Calculated properties

G0W0@r²SCAN gives NaMgZnAlS₄ (No. 82) (start: r²SCAN) a least direct gap by G0W0 from r2SCAN of 4.90 eV and an excess of the least direct gap over the band gap by G0W0 from r2SCAN of 0.00 eV.